Q: What does MACE-MPA-0 (machine-learned potential) give for TaMoN2 in Pmm2?
A: The shear modulus (VRH average) is 157.9 GPa, the Young's modulus (Voigt–Reuss–Hill average) is 420.8 GPa, the ν_H is 0.332, the speed of sound (longitudinal, polycrystalline) is 7.214 km s⁻¹, the aggregate shear-wave velocity V_S is 3.616 km s⁻¹ and the Debye temperature from elastic wave velocities is 551.8 K.

Task: estimate the GFN1-xTB (tight binding) result for InGa3P3Bi in R3m, No. 160.
Answer: shear modulus (VRH average) 25.50 GPa, Young's modulus (Voigt–Reuss–Hill average) 66.98 GPa, C11 95.60 GPa, C12 43.84 GPa, C13 37.79 GPa and C33 108.5 GPa

Task: estimate the MACE-MPA-0 (machine-learned potential) result for ZrAgAl in P-6m2, No. 187.
Answer: shear modulus (VRH average) 53.10 GPa, Young's modulus (Voigt–Reuss–Hill average) 133.9 GPa, C11 189.8 GPa, C12 76.43 GPa, C13 56.26 GPa and C33 114.9 GPa

Q: What does DFT-PBEsol give for PbAg2S2 in P-3m1, No. 164?
A: The shear modulus (VRH average) is 21.65 GPa, the Young's modulus (Voigt–Reuss–Hill average) is 58.94 GPa, the C11 is 99.68 GPa, the C12 is 58.29 GPa and the C13 is 55.41 GPa.

Q: What does DFT-r2SCAN give for HgCd2S3 in I-4m2?
A: The shear modulus (VRH average) is 16.19 GPa, the Young's modulus (Voigt–Reuss–Hill average) is 44.57 GPa, the C11 is 88.16 GPa, the C12 is 38.43 GPa and the C13 is 54.23 GPa.

Q: What does rVV10 give for Sn2PtSSe5 in P3m1, No. 156?
A: The shear modulus (VRH average) is 19.87 GPa, the Young's modulus (Voigt–Reuss–Hill average) is 51.37 GPa, the C11 is 115.5 GPa, the C12 is 37.44 GPa, the C13 is 25.20 GPa and the C33 is 34.93 GPa.

Task: estimate the PET-OMAD-S (machine-learned potential) result for In4PN2Sb in P-4m2, No. 115.
Answer: shear modulus (VRH average) 24.87 GPa, Young's modulus (Voigt–Reuss–Hill average) 67.45 GPa, C11 113.4 GPa, C12 58.07 GPa, C13 64.44 GPa and C33 103.3 GPa

Q: What does PET-OMat-S (machine-learned potential) give for LiGeNO in R3m, No. 160?
A: The shear modulus (VRH average) is 66.95 GPa, the Young's modulus (Voigt–Reuss–Hill average) is 163.1 GPa, the C11 is 270.5 GPa, the C12 is 67.78 GPa, the C13 is 22.52 GPa and the C33 is 151.1 GPa.

Q: What does DFT-PBEsol give for FeRuSi2 in P4/mmm, No. 123?
A: The shear modulus (VRH average) is 113.2 GPa, the Young's modulus (Voigt–Reuss–Hill average) is 296.9 GPa, the frequency of the highest optical mode at Γ in the computed cell is 405.4 cm^-1, the energy relative to the composition-weighted average of FeSi and RuSi in their Pm-3m forms is 67.41 meV per atom, the ν_H is 0.312 and the speed of sound (longitudinal, polycrystalline) is 7.306 km s⁻¹.

Task: estimate the MACE-MPA-0 (machine-learned potential) result for MgRuAs in P-62m, No. 189.
Answer: shear modulus (VRH average) 46.70 GPa, Young's modulus (Voigt–Reuss–Hill average) 125.4 GPa, C11 223.8 GPa, C12 107.0 GPa, C13 96.67 GPa and C33 165.1 GPa

Task: estimate the PET-OMat-S (machine-learned potential) result for Ta2MoSi6 in C222, No. 21.
Answer: shear modulus (VRH average) 134.3 GPa, Young's modulus (Voigt–Reuss–Hill average) 326.4 GPa, ν_H 0.215, speed of sound (longitudinal, polycrystalline) 6.764 km s⁻¹, aggregate shear-wave velocity V_S 4.077 km s⁻¹ and Debye temperature from elastic wave velocities 552.9 K

Q: What does PET-OMat-S (machine-learned potential) give for BeCdZn2Se4 in Pmm2, No. 25?
A: The shear modulus (VRH average) is 26.69 GPa, the Young's modulus (Voigt–Reuss–Hill average) is 69.09 GPa, the ν_H is 0.294, the speed of sound (longitudinal, polycrystalline) is 4.258 km s⁻¹, the aggregate shear-wave velocity V_S is 2.299 km s⁻¹ and the Debye temperature from elastic wave velocities is 267.3 K.

Task: estimate the MACE-MPA-0 (machine-learned potential) result for Ag2SbTe in P-6m2, No. 187.
Answer: shear modulus (VRH average) 12.68 GPa, Young's modulus (Voigt–Reuss–Hill average) 35.43 GPa, C11 71.42 GPa, C12 53.86 GPa, C13 46.71 GPa and C33 78.69 GPa

Q: What does DFT-PBEsol give for CsGeSbI6 in P312, No. 149?
A: The shear modulus (VRH average) is 3.46 GPa, the Young's modulus (Voigt–Reuss–Hill average) is 9.29 GPa, the C11 is 17.37 GPa, the C12 is 8.61 GPa and the C13 is 7.87 GPa.

Q: What does MACE-MPA-0 (machine-learned potential) give for CrFe2Ir9 in P-3m1, No. 164?
A: The shear modulus (VRH average) is 205.4 GPa, the Young's modulus (Voigt–Reuss–Hill average) is 508.7 GPa, the frequency of the highest optical mode at Γ in the computed cell is 220.6 cm^-1, the energy relative to the composition-weighted average of FeIr3 and CrIr3 in their Pm-3m forms is -2.295 meV per atom, the ν_H is 0.238 and the speed of sound (longitudinal, polycrystalline) is 5.657 km s⁻¹.

Q: What does EAM (force field) give for Ti4CoNi7 in P2/m, No. 10?
A: The shear modulus (VRH average) is 67.38 GPa, the Young's modulus (Voigt–Reuss–Hill average) is 175.2 GPa, the frequency of the highest optical mode at Γ in the computed cell is 405.6 cm^-1, the ν_H is 0.300, the speed of sound (longitudinal, polycrystalline) is 5.761 km s⁻¹ and the aggregate shear-wave velocity V_S is 3.081 km s⁻¹.